HSE06 ΔSCF on r2SCAN+rVV10 geometries predicts that a surface O atom (bonded to H and Si, and to Hf of the adsorbate; donating an H bond to O; 0.2 Å above the adsorbate-free surface's top heavy atom) beside intact adsorbed HfI4 on SiO2(0001) (α-quartz, 9.7 geminal silanols/nm²) (coverage 0.70 per nm²) (remark: its lab check passed, but had no case like this) has an O 1s binding energy (referenced to the vacuum level of the adsorbate-free surface, calibrated to one measured line) of 538.82 eV and a ΔBE(O 1s) vs. the substrate peak of 0.84 eV. r2SCAN+rVV10 predicts that a C atom (bonded to 3 H and Al, and to Rh of the surface; one of 2 alike) of intact adsorbed AlHMe2 on bare Rh(111) (coverage 1.01 per nm²) (remark: at best metastable, as a reacted form is lower) has a min. C-H bond distance of 1.09 Å, a maximum C–H bond length of 1.11 Å, a C-Al bond distance of 2.29 Å, an adsorbate–surface C–Rh bond length of 2.15 Å and a z − z(top heavy atom of the adsorbate-free surface) of 2.3 Å. HSE06-D3(BJ)//r2SCAN+rVV10 predicts that the etch step *OH + *OH → *O + H2O(g) (H2O forming from OH and a neighbouring OH; once the site has reacted with 2 HBr) on clean m-HfO2(001) (1.06 nm² cell) (remark: not checked against measurements; the product is barely a minimum; the surface is metastable, as it has a lower form) has a product desorption energy of 0.41 eV. PBE0-D3(BJ)//ωB97X-D3(BJ) gives the OH⁻ + SnCl(OH) fragmentation channel in DEA to gaseous SnCl(OH)2 (remark: not checked against measurements) a thermodynamic threshold (T = 0 K) of 0.18 eV. r2SCAN on r2SCAN+rVV10 geometries gives one Ne atom in amorphous Si3N4 (at one cell's lowest site, centred 2.7 Å from the nearest atom of the undisturbed glass, closest contact Ne to N 2.72 Å) (remark: not checked against measurements; a learned potential made the glass) a solution energy E_sol (gas-phase reference, negative = bound) of 0.20 eV. HSE06-D3(BJ)//r2SCAN+rVV10 predicts that the reaction O-[C4H12NSi]* + Mo(NtBu)2(NMe2)2 → O-Mo(NtBu)2(NMe2)* + [C4H12NSi]NMe2 (Mo(NtBu)2(NMe2)2 = bis(tert-butylimido)bis(dimethylamido)molybdenum) at a full inhibitor layer of bis(dimethylamino)dimethylsilane (bound by SiMe2(NMe2)2 + H* → SiC4H12N* + C2H7N; 1.8 per nm²) on a-Al2O3 with an OH site density of 7.2 sites/nm² (1.11 nm² cell) (remark: not checked against measurements; one patch of a glass that a learned potential made; the slab has a lower form) has a reaction energy from the separated reactants to the adsorbed products of 2.94 eV. scalar-relativistic Hartree-Fock predicts that a two-atom system of uncharged Li and Ag in free space (lowest electronic state found, head-on collision, by centre-of-mass energy) (remark: not checked against measurements) has a classical turning point at 1 eV of 1.789 Å, a classical turning point at 3 eV of 1.557 Å, a classical turning point at 10 eV of 1.253 Å, a classical turning point at 30 eV of 0.993 Å, a classical turning point at 100 eV of 0.725 Å and a classical turning point at 300 eV of 0.506 Å. r2SCAN+rVV10 predicts that a surface Ru atom (bonded to 9 Ru, and to O of the adsorbate; level with the adsorbate-free surface's top heavy atom) beside reacted MeCHO (split into C2H3O (on Ru) and H (on Ru)) on bare Ru(0001) surface (coverage 0.99 per nm²) (remark: other products may be lower) has a minimum bond distance r_min(Ru–Ru) of 2.59 Å, a maximum Ru–Ru bond length of 2.76 Å and a distance from surface Ru to the bonded O atom of the adsorbate of 2.12 Å. LAK on r2SCAN geometries gives an O atom (bonded to 2 In and 2 Zn at 1.88 to 2.22 Å) in amorphous In-Ga-Zn oxide (In:Ga:Zn = 5:1:6) (defect-free, quenched sample 4) (remark: such values missed their lab check; a learned potential made the glass) a C_Q(¹⁷O) of -1.91 MHz. DFT (PBEsol) predicts that the Si vacancy defect on the CrB-type ScSi(010) surface terminated by both Sc and Si atoms (ideal cut, lowest-energy termination) (remark: not checked against measurements; uses lower magnetic states in which it wasn't relaxed) has an effective formation energy, measured from the perfectly stoichiometric bulk crystal at 300 °C of 2.01 eV. PBEsol on HSE06 geometries gives a vacancy of Si next to interstitial O in 4H-SiC (P63mc) (4H polytype, charge +1, spin 1/2, on the hexagonal site of Si, about Cs symmetry, nucleus: Si with 4 C at 1.87 to 1.90 Å, 4.57 Å from the atom with the most spin, mean of 2 alike) (remark: a lower, rearranged state exists) a local spin population from Voronoi analysis of 0.008 electrons. optB88-vdW//rev-vdW-DF2 gives the reaction SiI2* → SiI* + I* on Si-terminated C49-TiSi2(021) (axes a < c < b) (remark: the same calculation in rev-vdW-DF2 missed its lab check; the saddle has no imaginary mode on a rigid slab) an ETS relative to the gas-phase reactant of -2.27 eV. HSE06 on r2SCAN geometries predicts that an O atom (bonded to 1 Ga and 2 Zn; 3.63 Å from the defect) at interstitial H (charge -1; as a hydroxyl; nearest metals Ga at 2.4 Å, In at 2.4 Å, Zn at 2.4 Å, In at 2.7 Å and Ga at 3.4 Å) in a-InGaZnO4 obtained at a quenching rate of 3 K ps⁻¹ (remark: such values missed their lab check; a learned potential made the glass; metals trap two of the electrons, and in HSE06 such forms are almost never as stable as charge +1; includes a lasting rearrangement of the glass) has a C_Q(¹⁷O) of 3.19 MHz. DFT-LDA predicts that rutile TiO2 with 2 Ti replaced by Sc and 2 O by Cl in a supercell of 8 formula units (lowest arrangement found, stress-free, space group Imma, the ideal rutile cell's axes a ≤ b) (remark: the same calculation in r2SCAN+rVV10 missed its lab check; undoped rutile TiO2 comes out much too soft) has a frequency of the soft mode polarized along a of 90 1/cm, a soft-mode frequency ωs in the b direction of 90 1/cm, an ω_soft (E ∥ c) of 221 1/cm, a fractional soft-mode contribution to ε_ion along a of 0.18, a fractional soft-mode contribution to ε_ion along b of 0.18 and a Δε_soft/ε_ion along c of 0.23. transition-state theory on RPBE//r2SCAN+rVV10 predicts that the reaction SiCl2(g) + Cl* → SiCl3* (insertion in a surface bond) at a surface Si atom that is rebonded to a step on stepped Cl-covered Si(001)-(2×1) with SB steps of the rebonded type (4.73 nm² cell) (remark: not checked against measurements) has a log10 r (r in s⁻¹ per free site), from the gas phase at 1 Torr and 400 °C of -6.2, a log10 r (r in s⁻¹ per free site), from the gas phase at 1 Torr and 600 °C of -4.5, a log10 r (r in s⁻¹ per free site), from the gas phase at 1 Torr and 800 °C of -3.4 and a log10 r (r in s⁻¹ per free site), from the gas phase at 1 Torr and 1000 °C of -2.6. r2SCAN+rVV10 predicts that ruthenium cluster (n = 5) on a bare TiN(111) substrate with an titanium-terminated surface (lowest form found, unreacted with the surface) (remark: this method missed its lab check; a much lower form may have been missed; a larger cell may hold a lower, longer shape; the program warned about an electronic state; the slab's magnetism may be an artefact) has a binding energy per atom relative to isolated adatoms (positive = bound) of 0.03 eV, a detachment energy of one atom to an isolated adatom of -0.10 eV, an E/atom above the bulk metal of 0.31 eV, an average energy per atom needed to remove all atoms of the cluster from the surface to vacuum as free atoms of 6.36 eV and a binding energy relative to separate adsorbed clusters of 3 and 2 atoms (positive if bound) of -0.04 eV.